Computed values

Task: estimate the mBEEF result for cubic Nb6TeSe [Pm-3].
Answer: V/N 17.2 A^3/atom

Task: estimate the DFT-PBEsol result for monoclinic Hf2Zr4CO2 [C2/m].
Answer: V/N 15.6 A^3/atom

Q: What does hybrid DFT (HSE06) give for orthorhombic AgCd2InSe4 [Fmm2]?
A: The V/N is 28.6 A^3/atom.

Q: What does rVV10 give for FeNb2Te3S3 [Cm]?
A: The V/N is 23.5 A^3/atom.

Task: estimate the HISS result for Ti3Si2Ge4 [C2].
Answer: V/N 14.8 A^3/atom

Task: estimate the SevenNet-0 (machine-learned potential) result for trigonal Ba3ScTi2O9 [P-3m1].
Answer: V/N 13.7 A^3/atom

Q: What does PET-OMat-S (machine-learned potential) give for tetragonal Ru2Co3Al5 [P4/mmm]?
A: The V/N is 12.5 A^3/atom.

Q: What does DFT-PBEsol give for orthorhombic Ta4Re2MoIr [Pmmm]?
A: The V/N is 16.0 A^3/atom.

Q: What does DFT-PBEsol give for RbCl2 [I4/mmm]?
A: The V/N is 34.1 A^3/atom.

Q: What does EAM (force field) give for Pd8Al [I4/mmm]?
A: The V/N is 14.9 A^3/atom.

Q: What does rVV10 give for SnPtS4 [P2/m]?
A: The V/N is 21.3 A^3/atom.

Task: estimate the DFT-PBEsol result for Zn5In2Te6Se2 [Cm].
Answer: V/N 28.8 A^3/atom

Q: What does DFT-PBEsol give for monoclinic MgCu4P2 [C2/m]?
A: The V/N is 13.4 A^3/atom.

Task: estimate the PET-OMat-S (machine-learned potential) result for MgCd3Hf4Bi4 [Amm2].
Answer: V/N 25.3 A^3/atom

Task: estimate the PBEsol+D3(BJ) result for MgZnO2 [P-6m2].
Answer: V/N 11.0 A^3/atom

Task: estimate the DFT (r2SCAN) result for triclinic RbCdInIBr5 [P1].
Answer: V/N 38.2 A^3/atom